First-principles data

Y2RuIrGe2 (Pmc21); r2SCAN; EFG V_zz (Ir) 8.34 ×10²¹ V/m²; asymmetry parameter of the electric field gradient at Ir 0.33
Pd6Au2Si (#38); r2SCAN; EFG V_zz (Au) -4.98 ×10²¹ V/m²; asymmetry parameter of the electric field gradient at Au 0.14; magnitude of the Au quadrupole coupling constant 65.9 MHz; highest pure quadrupole resonance frequency of gold 33.0 MHz; asymmetry parameter of the electric field gradient at Si 0.09
Sc3Zr3FeSb2 (P-62m); r²SCAN+SOC; magnetocrystalline anisotropy constant 0.14 MJ/m³; magnetic anisotropy energy (MAE) 0.17 meV per magnetic atom
TiNbMnCo (#99); r²SCAN+SOC; Ti orbital magnetic moment (spin quantization axis along a) -0.008 μB
KOsP (P4/nmm); r²SCAN+rVV10; EFG V_zz (Os) 24.8 ×10²¹ V/m²; asymmetry parameter of the electric field gradient at Os 0.00
TiTaMnFe (P4mm); r²SCAN+SOC; Ta orbital moment for magnetization along the c axis -0.010 μB; Mn orbital moment for magnetization along the c axis -0.001 μB; Fe orbital moment for magnetization along the c axis 0.014 μB; Ti orbital moment for magnetization along [110] -0.008 μB; Ta orbital moment for magnetization along [110] -0.008 μB
BaFe2Se3 (Pm); r²SCAN+rVV10 and PBEsol+U; static dielectric constant ε_0 20
CaMnRuO6 (#149); HSE06; maximum absolute local magnetic moment on Mn (atomic-sphere integration) 2.71 μB; maximum absolute local magnetic moment on Ru (atomic-sphere integration) 1.17 μB; maximum absolute local magnetic moment on O (atomic-sphere integration) 0.16 μB
Ta4Nb3Au2 (#12); r2SCAN; EFG V_zz (Au) 14.4 ×10²¹ V/m²; asymmetry parameter of the electric field gradient at Au 0.31; magnitude of the Au quadrupole coupling constant 191 MHz; highest pure quadrupole resonance frequency of gold 96.9 MHz
Hf2N2S (#164), Nb atom occupying a Hf lattice site; r²SCAN with HSE06 band edges; (0/+1) donor level below the conduction band 0.01 eV
Ir2Ge3 (#167); r2SCAN; chroma C* 0.00
PdAu2F8 (#12); r²SCAN+rVV10 shifted to the HSE06 gap; direct absorption coefficient at 589 nm 41 per μm
MoPt6Au (#123); r2SCAN; EFG V_zz (Au) 7.29 ×10²¹ V/m²; asymmetry parameter of the electric field gradient at Au 0.00; magnitude of the Au quadrupole coupling constant 96.4 MHz; highest pure quadrupole resonance frequency of gold 48.2 MHz
In0.125Al0.25Ga0.625N/In0.125Al0.375Ga0.5N interface, pseudomorphic on GaN(10−10); HSE06+SOC (remark: the electron barrier from the first layer into the second missed its lab check); E_c(In0.125Al0.375Ga0.5N) - E_c(In0.125Al0.25Ga0.625N) 0.086 eV
CrON (#12); r²SCAN shifted to the HSE06 gap; n (λ = 589 nm, E at 34° to b) 4.01; refractive index at 589 nm at 41° to the c axis 4.27; refractive index at 589 nm for light polarized at 21° to a 5.06
Fe2HfSb (#225); r²SCAN+SOC; Fe orbital moment for magnetization along the c axis 0.056 μB; Fe orbital magnetic moment (spin quantization axis along a) 0.048 μB
InGaN2 (#122), Ce atom occupying an In lattice site; r²SCAN with HSE06 band edges (remark: further charges may be stable); (0/+1) donor level below the conduction band 0.17 eV
SrSb2 (P21/m), holes; r²SCAN+SOC (remark: The undoped crystal's own electrons and holes change the coefficient by 10 μV/K or more up to 10¹⁹ per cm³ at 300 K, up to 10²⁰ at 600 K and up to 10²⁰ at 900 K, and the second set's often at heavier doping and lower temperature too. Those values, of which some even have their sign reversed, hang on the gap, and on giving electrons and holes the same relaxation time. r2SCAN usually makes a gap too narrow); absolute Seebeck coefficient S(T = 600 K) at doping level N = 1e+19 cm⁻³ -15 μV K⁻¹
AgRhGeS4 (#74); HSE06+SOC; relaxation-time-normalized electrical conductivity of the undoped crystal at 900 K 0.00070 ×10¹⁸ per Ω m s
NbVPd2 (#123); r2SCAN (remark: The state that began with all its spins parallel has moments of quite other sizes, and lies 9.5 meV per spin above this order in r2SCAN, which is far more than in the model. So its spins don't follow the model, and none of these values can be relied on); Weiss temperature θ_W 103 K
Ba2Mg4InSn3 (#115); r2SCAN; elastic constant C12 24.4 GPa
quadruple perovskite DyCu3Fe4O12 (Im-3), at 600 K; r²SCAN+U; frequency at 50% cumulative lattice thermal conductivity 113 1/cm; frequency at 90% cumulative lattice thermal conductivity 512 1/cm
Hg2GeO4 (#70), Ge-on-Hg antisite defect, host decomposition products as atomic reservoirs; r²SCAN+rVV10 with HSE06 band edges (remark: further charges may be stable); formation energy with the Fermi level at midgap 0.99 eV
HgAl2Te3Se (P1); r²SCAN+rVV10; EFG V_zz (Hg) 9.84 ×10²¹ V/m²; asymmetry parameter of the electric field gradient at Hg 0.55; magnitude of the Hg quadrupole coupling constant 92.1 MHz; highest pure quadrupole resonance frequency of mercury 48.3 MHz